First-principles data

Task: estimate the LDA result for orthorhombic Mn<sub>3</sub>Co in No. 65.
Answer: volume 10.2 Å³/atom

Task: estimate the mBJ result for Zn3TeO6 in R3.
Answer: electron effective mass 0.39 m_e